{"formula": "YNiPtSi2", "sg": "P4/nmm", "xc": "r2SCAN", "ΔHf [eV/atom]": -1.00}
{"formula": "orthorhombic In1 La2 Sn2", "sg": "No. 71", "xc": "r2SCAN", "volume per atom [A^3/atom]": 30.6}